Rh (Fm-3m), bound vacancy–boron pair, boron uptake from B2H6 with H2 evolution, at a site bordered by 5 Rh, counting the cost of creating the vacancy | r2SCAN meta-GGA (remark: not checked against measurements) | energy of solution ΔE_sol (ZPE not included): 1.13 eV | solution energy E_sol including zero-point energy: 0.77 eV
an extra Ir atom in amorphous Si3N4, charge +1, Fermi level at mid-gap, mean over cells' lowest sites | DD-PBE0 on r2SCAN geometries (remark: not checked against measurements; a learned potential made the glass; the guest binds to a flaw of the glass in some cells) | formation energy with μ_Ir set to the energy of an isolated Ir atom: -4.00 eV
an extra Mg atom in densified amorphous SiO2, charge +2, Fermi level at mid-gap, mean over cells' lowest sites | PBEsol on r2SCAN geometries (remark: not checked against measurements; the glass is a bond-switching model) | E_sol (ref. bulk Mg): -0.55 eV | formation energy with μ_Mg set to the energy of an isolated Mg atom: -2.26 eV
HfN (Fm-3m), Pt interstitial (Pt_{i}) | r2SCAN meta-GGA (remark: not checked against measurements; it pushes an atom of N off its site) | dissolution energy of Pt, referenced to bulk Pt: 8.59 eV
organosilicate glass (SiCOH) with one methyl group to three Si (modelled as Si30C10O55H30), one Ne atom, at one cell's lowest site, centred 2.94 Å from the nearest atom of the undisturbed glass, closest contact Ne to H 2.95 Å | PBE0-D3(BJ) on r2SCAN+rVV10 geometries (remark: not checked against measurements; the glass is a bond-switching model) | E(host + dissolved gas) − E(host) − E(free gas): -0.07 eV
TaN (P-6m2), W interstitial (W_{i}) | r2SCAN meta-GGA (remark: not checked against measurements) | dissolution energy of W, referenced to bulk W: 14.63 eV
NiAl (Pm-3m), substitutional Cu impurity at the Ni site (Cu_{Ni}), chemical potentials bounded by the elemental phases or spontaneous vacancy formation, competing compounds not considered | r2SCAN meta-GGA (remark: not checked against measurements) | solution energy of Cu under Ni-rich conditions, relative to bulk Cu: 0.76 eV | solution energy of Cu under Al-rich conditions, relative to bulk Cu: -0.30 eV
amorphous porous organosilicate (SiCOH) with a 2:3 molar ratio of methyl groups to silicon (Si27C18O45H54 structural model), one N2 molecule, most favorable site in one cell, center to nearest glass atom 2.84 Å before insertion, shortest contact after insertion 2.73 Å for N–H | r2SCAN+rVV10 (remark: not checked against measurements; the glass is a bond-switching model) | E(host + dissolved gas) − E(host) − E(free gas): -0.20 eV | zero-point energy correction to the solution energy: 0.02 eV
TaC (Fm-3m), substitutional Al impurity at the C site (Al_{C}) | optB86b-vdW on r2SCAN geometries (remark: not checked against measurements) | dissolution energy of Al with bulk Al and diamond as reference states: 5.60 eV
low-density a-SiO2 with one extra Cu atom, charge state +1, EF at midgap, averaged over the lowest-energy site of each cell | r2SCAN meta-GGA (remark: not checked against measurements; the glass is a bond-switching model) | E_sol (ref. bulk Cu): 2.12 eV | formation energy with μ_Cu set to the energy of an isolated Cu atom: -1.78 eV
interstitial Cu in amorphous W39Si23N38, largest-void insertion with ionic relaxation, mean of the per-site values | PBEsol on r2SCAN geometries (remark: not checked against measurements; a learned potential made the glass) | E_sol (ref. bulk Cu): 0.17 eV
a-Si:H supercell of composition H12Si108 (hydrogen atomic fraction 10%), one CH4 molecule, lowest-energy site in one cell, centered 2.09 Å from the nearest atom of the pristine glass, shortest H–H contact 2.06 Å | PBE0-D3(BJ) on r2SCAN+rVV10 geometries (remark: not checked against measurements; a learned potential made the glass) | E(host + dissolved gas) − E(host) − E(free gas): 0.08 eV
Ta2N (P-31m), Ru interstitial (Ru_{i}) | r2SCAN meta-GGA (remark: not checked against measurements; a lower, disordered structure isn't counted) | dissolution energy of Ru, referenced to bulk Ru: 6.72 eV
TaSi2 (P6222), F interstitial (F_{i}), lowest-energy site, F referenced to HF with H2 as by-product | PBEsol on rescaled r2SCAN geometries (remark: not checked against measurements) | energy of solution ΔE_sol (ZPE not included): 3.85 eV | heat of solution with the ZPE correction calculated in r2SCAN: 3.81 eV
Ni2Al3 (P-3m1), O interstitial (O_{i}), most stable site, O next to 4 Al, host Ni displaced off the lattice sites, O taken from H2O with release of H2 | RPBE on rescaled r2SCAN geometries (remark: not checked against measurements) | energy of solution ΔE_sol (ZPE not included): 0.31 eV | heat of solution with the ZPE correction calculated in r2SCAN: 0.09 eV
TiSi2 (Fddd), substitutional Ge impurity at the Ti site (Ge_{Ti}) | r2SCAN meta-GGA (remark: not checked against measurements) | dissolution energy of Ge with elemental bulk Ge and Ti as reference states: 5.08 eV
low-density SiO2 glass, one He atom, most favorable site in one cell, center to nearest glass atom 3.04 Å before insertion, shortest contact after insertion 3.04 Å for He–O | r2SCAN on r2SCAN+rVV10 geometries (remark: not checked against measurements; the glass is a bond-switching model) | E(host + dissolved gas) − E(host) − E(free gas): 0.00 eV
RhSi (Pnma), H interstitial (H_{i}), preferred site, H chemical potential from H2(g) | r2SCAN+rVV10 on rescaled r2SCAN geometries (remark: not checked against measurements) | energy of solution ΔE_sol (ZPE not included): 0.65 eV | heat of solution with the ZPE correction calculated in r2SCAN: 0.68 eV
extra Ru atom in borosilicate glass with four B to 15 Si, charge state -1, EF at midgap, averaged over the lowest-energy site of each cell | HSE06 on r2SCAN geometries (remark: not checked against measurements; the glass is a bond-switching model) | formation energy with μ_Ru set to the energy of an isolated Ru atom: 1.01 eV
an extra Ru atom in hydrogenated amorphous silicon carbide (SiC:H) with 42% H, charge +2, Fermi level at mid-gap, mean over cells' lowest sites | DD-PBE0 on r2SCAN geometries (remark: not checked against measurements; the glass is a bond-switching model) | formation energy with μ_Ru set to the energy of an isolated Ru atom: -1.59 eV
an extra Na atom in amorphous TiSi2O6, charge +1, Fermi level at mid-gap, mean over cells' lowest sites | r2SCAN+rVV10 on r2SCAN geometries (remark: not checked against measurements; a learned potential made the glass) | E_sol (ref. bulk Na): -3.17 eV | formation energy with μ_Na set to the energy of an isolated Na atom: -4.31 eV
Ti2AlN (P63/mmc), substitutional Si impurity at the Al site (Si_{Al}) | PBEsol on r2SCAN geometries (remark: not checked against measurements) | dissolution energy of Si with elemental bulk Si and Al as reference states: -0.32 eV
amorphous Si42C10O64 cell representing H-free SiOC with 9 at.% C, one Ne atom, most favorable site in one cell, center to nearest glass atom 2.92 Å before insertion, shortest contact after insertion 2.92 Å for Ne–O | r2SCAN on r2SCAN+rVV10 geometries (remark: not checked against measurements; the glass is a bond-switching model) | E(host + dissolved gas) − E(host) − E(free gas): -0.05 eV
hydrogenated amorphous silicon carbon nitride (SiCN:H) with 21 at.% H (model composition Si46N32C26H28), one Ne atom, most favorable site in one cell, center to nearest glass atom 2.54 Å before insertion, shortest contact after insertion 2.55 Å for Ne–H | r2SCAN+rVV10 (remark: not checked against measurements; the glass is a bond-switching model) | E(host + dissolved gas) − E(host) − E(free gas): -0.16 eV | zero-point energy correction to the solution energy: 0.01 eV